Simulation summary

[r2SCAN+rVV10] SiO₂(101) (α-cristobalite, single SiOH: 4.9 nm⁻²), O atom (in C4H13N2O3Si; bonded to 2 O) of the adsorbed product of the step O-SiH(NMe2)2* + O3 → O-SiH(NMe2)(NMeCH2-OOOH)* (earlier: SiH(NMe2)3 binds at O-H and loses NMe2 as HNMe2), adsorption density 0.61 nm⁻² (remark: the product may have lower forms): lower end of the O–O bond-length range = 1.43 angstrom, largest bond length d(O–O) = 1.45 angstrom, height relative to the topmost heavy atom of the surface before adsorption = 2.1 angstrom